{"formula": "amorphous Ga-Zn-O with Ga:Zn = 1:5", "case": "Zn atom (bonded to 4 O at 1.94 to 2.02 Å) (the lower in coupling of 2 such), defect-free, quenched sample 6", "xc": "r²SCAN with semicore states", "remark": "such values missed their lab check; a learned potential made the glass", "quadrupole coupling C_Q of ⁶⁷Zn [MHz]": 10.4}
{"formula": "amorphous In-Zn oxide (In:Zn = 1:2)", "case": "Zn atom (bonded to 5 O; to 4 O without the defect; 3.31 Å from the defect) at interstitial H (charge +1; as a hydroxyl; nearest metals Zn at 2.4 Å, Zn at 2.4 Å, Zn at 2.5 Å, Zn at 2.6 Å and In at 2.6 Å)", "xc": "r²SCAN", "remark": "such values missed their lab check; a learned potential made the glass", "quadrupole coupling C_Q of ⁶⁷Zn [MHz]": -21.2, "field-gradient asymmetry η": 0.70}